First-principles data

With r²SCAN on r²SCAN+rVV10 geometries, we obtain for a slab model of the monoclinic Hf0.5Zr0.5O2 (-111) surface (P21/c, free-standing, 6 cation layers) (Hf and Zr in alternate planes, bare, 2 Nd on Hf sites and 1 O vacancy per 44 Å² cell, dopants in the outermost cation layer) (remark: the same calculation in r2SCAN+rVV10 missed its lab check) a segregation energy from the film's middle (negative if favorable) of -1.311 eV per Nd.